Calculated properties

compound & symmetry & system & functional & remark & result \\
\hline
amorphous In-Zn oxide (In:Zn = 1:1) & - & O atom (bonded to 4 In; 2.67 Å from the defect) at an O vacancy holding two H (charge +2; as one H on metal and a hydroxyl; the missing O was bonded to 4 In; nearest metals In at 2.0 Å, In at 2.1 Å, In at 2.4 Å, In at 2.6 Å and In at 3.5 Å) & HSE06 on r2SCAN geometries & such values missed their lab check; a learned potential made the glass & ¹⁷O NMR quadrupolar coupling parameter C_Q 2.30 MHz \\
reaction Ir(MeCp)(cod)* + O* → Ir(cyclo[C(CH2)CHCHCHCH])(cod)* + OH* on Ir(211) & - & cod: 1,5-cyclooctadiene & RPBE//rev-vdW-DF2 & - & activation energy relative to the separately adsorbed reactants 1.91 eV \\
N-substituted t-phase HfO2 (space group P42/nmc), 3.12% of anion sites N, 1.56% of O sites vacant for charge compensation & - & unstrained Hf32O61N2 supercell & r2SCAN+rVV10 & not checked against measurements; the tetragonal cell is distorted, and is tetragonal only on average; the atoms moved further after the cell was relaxed, which leaves some stress & theoretical E_gap (counting any defect levels) 4.4 eV \\
Ba-Cu-Sn compound BaCuSn2 & Cmcm & relaxed using the r2SCAN functional, c the shortest axis and b the longest & r2SCAN + Boltzmann transport with a constant mean free path & this method missed its lab check; the bands' parts of the mean Hall coefficient nearly cancel, so unequal scattering could change even its sign; so anisotropic that a polycrystal's value can lie far from the mean & initial slope dρ_H/dB of the ordinary Hall resistivity for B ∥ a at 295 K (negative if electron-like) 3.73 ×10⁻¹⁰ m³/C; ordinary low-field Hall coefficient RH for B ∥ b at 295 K (negative for electrons) 0.327 ×10⁻¹⁰ m³/C; weak-field ordinary Hall constant at 295 K for a c-axis field (positive if hole-like) -3.68 ×10⁻¹⁰ m³/C; low-field ordinary Hall constant at 295 K, averaged over field directions (positive if hole-like) 0.125 ×10⁻¹⁰ m³/C \\
pair of neutral Cd atoms in vacuum & - & state: lowest found, energy reference: free atoms & scalar-relativistic PBE0 & not checked against measurements & interatomic potential at 0.35 Å 8839.7 eV; interatomic potential at 0.4 Å 6097.6 eV; interatomic potential at 0.45 Å 4406.1 eV; interatomic potential at 0.5 Å 3282.8 eV; interatomic potential at 0.6 Å 1873.2 eV; interatomic potential at 0.7 Å 1073.4 eV \\
ordered Hf0.5Zr0.5O2 & Pc & Al(Hf)–V(O) pair, polar orthorhombic phase, alternating Hf/Zr (001) layers, charge state +1, O site coordinated by 2 Hf (2.04–2.13 Å) and 1 Zr (2.17 Å) & DFT-r2SCAN & - & net atomic charge from Bader analysis for one O atom 1.8 Å from the center of the defect -1.45 e; net atomic charge from Bader analysis for one O atom 2.2 Å from the center of the defect -1.41 e; net atomic charge from Bader analysis for one O atom 2.3 Å from the center of the defect -1.43 e; Bader charge on a single O atom at 2.6 Å from the defect centre, the lower of 2 distinct values there -1.44 e; Bader charge of one O atom 2.6 Å from the defect center (higher value of the 2 types at that distance) -1.29 e; net atomic charge from Bader analysis for one O atom 2.8 Å from the center of the defect -1.32 e \\
amorphous oxide with a metal composition of In:Ga:Zn = 1:3:6 & - & Zn atom (bonded to 4 O; 3.49 Å from the defect) at interstitial H (charge -1; as H on metal; nearest metals Zn at 1.6 Å, Zn at 1.6 Å, In at 2.7 Å, Zn at 3.1 Å and Zn at 3.2 Å) & LAK on r2SCAN geometries & such values missed their lab check; a learned potential made the glass; usually not the lowest form at this charge; includes a lasting rearrangement of the glass & nuclear quadrupole coupling constant C_Q of ⁶⁷Zn -20.6 MHz \\
diffusion of the As interstitial or interstitialcy along the Σ5 (310)[001] symmetric tilt grain boundary in diamond-cubic Si & - & q = 0 e & DD-PBE0 & not checked against measurements & [001] migration barrier 0.76 eV; [1-30] migration barrier 0.72 eV; minimum migration barrier over directions, relative to the bulk value 0.51 eV; migration barrier in the easiest direction minus the bulk's, plus the segregation energy -0.91 eV \\
a-In-Ga-O (cation ratio In:Ga = 1:5) & - & O atom (bonded to 1 In and 3 Ga at 1.98 to 2.29 Å), quenched, defect-free, sample ID 1 & DFT-r2SCAN & such values missed their lab check; a learned potential made the glass; the sign means little, as η is near 1 & ¹⁷O NMR quadrupolar coupling parameter C_Q -0.82 MHz; asymmetry ηQ of the quadrupole coupling tensor 0.99 \\
bond scission in C2H2* forming CHC* + H* on Al-terminated θ-CuAl2(001) after preadsorption of 13.7 O atoms nm⁻² & - & slab cell with a surface area of 1.46 nm² & harmonic transition-state theory on r2SCAN+rVV10//rev-vdW-DF2 & the same calculation in rev-vdW-DF2 missed its lab check on clean surfaces' barriers; the surface itself rearranges; the layer rearranges into a lower form than its reference; an adsorbed state may be short-lived; the layer has a lower arrangement that the search missed; counts from the reactant's rearranged layer; may include a further rebuilding of the surface & decadic logarithm of the forward rate coefficient in s⁻¹ at 200 °C -7.0; decadic logarithm of the forward rate coefficient in s⁻¹ at 300 °C -3.4; decadic logarithm of the forward rate coefficient in s⁻¹ at 400 °C -0.9 \\
wurtzite GaN & - & Cd(Ga)–Si(Ga) pair, M_tot = 1 μ_B at q = +1, M_tot = 0 μ_B at q = 0 & HISS & such barriers missed their lab check, and real ones can be far lower & classical barrier for hole capture at charge state 0 (configuration-coordinate diagram) 0.01 eV; hole capture barrier from Marcus theory (initial charge state 0) 0.02 eV \\
borophosphosilicate glass with three B and two P to 14 Si (modelled as Si28B6P4O75) & - & reaction P=O + HF → P(F)-OH of one molecule with one P=O bond, at one 1.45 Å bond picked as typical, with the attacked P bonded to O at 1.45, O at 1.57, O at 1.57 and O at 1.58 Å, and the double bond's O to P at 1.45 Å, the 2nd of 2 such, at the transition state & r2SCAN+rVV10 & the glass is a bond-switching model & imaginary vibrational frequency with the remaining glass atoms frozen 438 cm-1; distance from the attacked P to the double bond's O 1.54 Å; P–F distance (attacked atom to the molecule's F) 2.18 Å; interatomic distance between the reacting molecule's F and the migrating H 1.39 Å; distance from the double bond's O to the transferred H 1.06 Å \\
Lu5Si3C & P63/mcm & r2SCAN structure & HSE06 + Boltzmann transport with a constant relaxation time & the same calculation in r2SCAN missed its lab check on Hall coefficients for a constant mean free path; a component's sign depends on the scattering that is assumed; so anisotropic that a polycrystal's value can lie far from the mean & initial slope dρ_H/dB of the ordinary Hall resistivity for B ∥ a at 295 K (negative if electron-like) 14.6 ×10⁻¹⁰ m³/C; weak-field ordinary Hall constant at 295 K for a c-axis field (positive if hole-like) -3.05 ×10⁻¹⁰ m³/C; low-field ordinary Hall constant at 295 K, averaged over field directions (positive if hole-like) 8.69 ×10⁻¹⁰ m³/C \\
dissociative ionization of gaseous InHI into InH + I⁺ + 2 e⁻ by electron impact & - & - & PBE0-D3(BJ)//ωB97X-D3(BJ) & not checked against measurements & thermochemical threshold at 0 K 12.10 eV \\
Bi–I bond scission on electron attachment to gas-phase BiI giving Bi⁻ and neutral I & - & - & CCSD(T)//ωB97X-D3(BJ) & not checked against measurements & thermochemical threshold at 0 K 0.90 eV \\
InGaZnO4 in the amorphous state & - & Zn atom (bonded to 5 O; 3.69 Å from the defect) at interstitial H (charge -1; as H on metal; nearest metals In at 1.9 Å, Ga at 2.0 Å, Zn at 2.6 Å, Ga at 3.1 Å and Zn at 3.4 Å) & DFT-r2SCAN & not checked against measurements; a learned potential made the glass; usually not the lowest form at this charge; without the cell's charged background, about 0.2 eV higher per unit of positive charge; with the core hole its sign may differ & initial-state zinc 1s core-electron binding energy minus its mean value in the film without defects 0.01 eV; initial-state Zn 1s core-level binding energy shift relative to the same atom in the defect-free structure -0.07 eV \\
gas-phase reaction MgCpF → MgCp + F & - & - & a collision-limit estimate on ωB97M(2)//PBE0-D3(BJ) & not checked against measurements & log10 of the upper-bound first-order rate constant (s⁻¹) in the high-pressure limit at 200 °C -46.6; log10 of the upper-bound first-order rate constant (s⁻¹) in the high-pressure limit at 300 °C -35.5; log10 of the upper-bound first-order rate constant (s⁻¹) in the high-pressure limit at 400 °C -27.7 \\
OH-terminated amorphous SiO2 (4.1 OH nm⁻²) & - & reaction MoF6 → MoF5* + F* at a full inhibitor layer of acetic acid (bound by AcOH + OH* → C2H3O2* + H2O; 3.4 per nm²), less one molecule per cell,, in-plane cell area 1.45 nm² & r2SCAN+rVV10 & not checked against measurements; one patch of a glass that a learned potential made; the slab has a lower form & reaction energy with the products still adsorbed, referenced to the separated reactants -0.06 eV \\
clean Co(0001) surface & - & C atom (bonded to H, O and 2 C) of intact adsorbed iPrOH, θ = 1.19 nm⁻² & RPBE ΔSCF on r2SCAN+rVV10 geometries & - & binding energy of the C 1s photoemission line (zero at the Fermi level, calibrated using one measured line) 286.35 eV \\
MoSi2 & I4/mmm & Pd on Si's site & DFT-r2SCAN & - & relaxation volume V_rel calculated with a supercell of 225 lattice sites 5.9 Å3; d_min(defect–Si) 2.49 Å; Δr(Pd), displacement of the defect atom from the site centre 0.09 Å; Bader charge on the Pd point-defect atom -0.78 e \\
the gas-phase reaction Ga(SiMe3)Cl2 → GaCl2 + SiMe3 & - & - & r2SCAN-D4//PBE0-D3(BJ) & not checked against measurements & BDE at 298 K 285.3 kJ mol⁻¹ \\
the product complex of the gas-phase silylation Ir(CH2CHCH2)(CO)3 + SiH4 → Ir(SiH3)(CO)3 + CH3CHCH2 & - & singlet & ωB97X-D3(BJ) & - & entropy relative to the separated reactants at 298 K and 1 bar -138.9 J/(mol K); sum of Hirshfeld charges on the atoms of the first reactant 0.06 e \\
Sc substituting for Al at the metastable form of the coincidence interface of Al3Sc(111) with N-terminated wurtzite AlN(000-1) & - & AlN strained 3.2% and 3.2% to fit a 4:13 surface-cell match at 13.9°, antisite density one per 1.16 nm² & RPBE & not checked against measurements; an idealized interface, with no sites tried inside the AlN; the clean interface may be only metastable & solute segregation energy to the energetically preferred site from a substitutional site in bulk Al3Sc (negative if bound) -1.74 eV \\
amorphous In-Ga-Zn oxide (In:Ga:Zn = 5:1:6) & - & O atom (of a hydroxyl; neighbours Zn at 2.03 Å (which has 4 O), Ga at 2.08 Å (5 O), In at 2.51 Å (5 O); H at 0.978 Å; 0.98 Å from the defect) at interstitial H (charge -1; as a hydroxyl; nearest metals Zn at 2.4 Å, Ga at 2.5 Å, Zn at 2.6 Å, In at 2.8 Å and In at 3.0 Å) & HSE06 ΔSCF on r2SCAN geometries & a learned potential made the glass; it may ionize in a larger cell; metals trap two of the electrons, and in HSE06 such forms are almost never as stable as charge +1; without the cell's charged background, about 0.2 eV higher per unit of positive charge & oxygen 1s core-level binding energy minus its mean value in the film without defects 1.22 eV \\
4H-CSi & - & Mg(Si) center, 4H, q = 0, S = 1, Si(k) site, approx. Cs point group & r2SCAN on HSE06 geometries & such values missed their lab check; not corrected for spin contamination & DSS 1575 MHz; absolute value of the rhombic ZFS parameter E (spin-spin part) 198 MHz \\
α-Ga2O3 & R-3c & Sb(Ga) center, charge state +2, free-carrier scattering neglected, defect concentration 1 × 10²⁰ cm⁻³, T = 300 K, RTA & r2SCAN + T-matrix and Boltzmann transport & this method missed its lab check on dopants that give free carriers; the defect's scattering is probably a little low & phonon frequency at 50% cumulative lattice thermal conductivity 2.5 THz; phonon mean free path at 50% cumulative thermal conductivity 69 nm \\
gas-phase dissociative ionization e⁻ + ScCl2(NEtMe) → ScCl2⁺ + NEtMe + 2 e⁻ & - & - & PBE0-D3(BJ)//ωB97X-D3(BJ) & not checked against measurements & thermochemical threshold at 0 K 10.86 eV \\
OH-terminated amorphous Al2O3 (7.2 OH nm⁻²) & - & reaction O-[C3H9Si]* + Mo(NMe2)4 → O-Mo(NMe2)3* + [C3H9Si]NMe2 (Mo(NMe2)4 = tetrakis(dimethylamido)molybdenum) at a full inhibitor layer of (dimethylamino)trimethylsilane (bound by SiMe3(NMe2) + H* → SiC3H9* + C2H7N; 2.7 per nm²), in-plane cell area 1.11 nm² & rev-vdW-DF2//r2SCAN+rVV10 & not checked against measurements; one patch of a glass that a learned potential made; the slab has a lower form & apparent barrier (transition state vs. separated reactants) 1.82 eV; activation energy from the adsorbed state 2.42 eV; reaction energy with the products still adsorbed, referenced to the separated reactants 1.56 eV; overall reaction energy, separated reactants to separated products 0.46 eV \\
perovskite modification of LaLuO3 & - & P21/m film in (001) orientation, strained +2% along both in-plane directions & r2SCAN+rVV10 & not checked against measurements & ⟨La–X⟩ bond length 2.492 Å; length of the shortest bond to any lanthanum atom 2.379 Å; ECN of La 5.7; maximum displacement of lanthanum atoms from their ideal sites 0.30 Å; ⟨Lu–X⟩ bond length 2.205 Å; length of the shortest bond to any lutetium atom 2.158 Å \\
one Ru atom adsorbed on 2% biaxially tensile-strained free-standing pristine monolayer 1H-MoS2 & - & - & r2SCAN+rVV10 & not checked against measurements; assumes that the spin changes freely & permeation barrier across the sheet, referenced to the landing site 2.25 eV \\
gas-phase dissociation Al(OMe)2⁻ → Al(OMe) + OCH3⁻ & - & - & ωB97M-V//ωB97X-D3(BJ) & not checked against measurements & ΔE_diss(0 K) 2.60 eV \\
the reaction C2H2* → CHC* + H* on Ru(0001) & - & - & harmonic transition-state theory on rev-vdW-DF2 & this method missed its lab check on barriers & decadic logarithm of the forward rate coefficient in s⁻¹ at 200 °C 7.3; decadic logarithm of the forward rate coefficient in s⁻¹ at 300 °C 8.3; decadic logarithm of the forward rate coefficient in s⁻¹ at 400 °C 9.1; log10 of the reverse rate coefficient in s⁻¹ per surface site at 300 °C, for unit coverages of the reacting species 6.8; log10 of the fraction of gas-phase collisions with the surface that lead to reaction at 300 °C 0.0 \\